Computed values

With r²SCAN, we obtain for TaNb2CN2 in Immm, No. 71 an a-axis lattice constant of 3.134 Å, a cell length b of 4.424 Å and a length of lattice vector c of 9.458 Å. Calculations on P substituting for Si in SiGe in P3m1 (1 in 18) with GFN1-xTB (tight binding) yield a computed HOMO-LUMO gap of 0.000 eV. Calculations on the (010) surface of In2AlP2Sb in Imm2 (6.3 Å film) with PW91 (remark: doubtful: it includes the strain energy of another functional's geometry) yield an E_surf of 0.60 J/m2. With PBE, we obtain for the (100) surface plane of tungsten chromium silicide (WCrSi4) in C2/m, No. 12 (15.3 Å film) (remark: doubtful) a DOS near E_F (about ±0.2 eV) of 0.406 states/eV per atom. With PBE, we obtain for In4Si3GeO14 in R-3m, No. 166 an E_form of -1.97 eV/atom. Calculations on the (11-20) surface plane of scandium indium oxide (ScInO3) in R3c, No. 161 (5.4 Å film) with PBEsol yield an average nearest-neighbour interatomic distance of 2.025 Å, a film thickness measured between the outermost atomic centers of 4.543 Å and a separation of the closest pair of atoms of 1.905 Å. Calculations on a (110)-oriented zincblende GaN surface in F-43m, No. 216 (7.9 Å film) with PBEsol yield an ionization energy of 5.80 eV. In experiments on GaN (P63mc), the ionisation energy is 7.5 eV (p-type; sum of electron affinity and band gap). Calculations on Hf3Ti in Imm2 with WC (remark: doubtful: it includes the strain energy of another functional's geometry) yield a ΔE_mix vs. P63/mmc Hf and P63/mmc Ti of 29.58 meV atom⁻¹. Calculations on a (11-20)-oriented Ga2Al2SbAs3 surface in R3m, No. 160 (10.4 Å film) with r²SCAN yield an E_vac − E_CBM of 4.24 eV. With r²SCAN+D3(BJ), we obtain for a neutral O self-interstitial in Te6O11Br2 in Cmcm, No. 63 (38-atom cell) a net spin magnetization integrated over the cell of 2 μB and a largest local spin magnetic moment μ_spin of 1.369 μB. With HSE06@PBE, we obtain for the (100) surface of PbZnPF in P4/nmm (4.0 Å film) a computed energy gap of 2.24 eV. Calculations on a (100)-oriented intermetallic TiWNi4 surface in C2/m, No. 12 (7.7 Å film) with PBEsol yield a computed energy gap of 0.00 eV.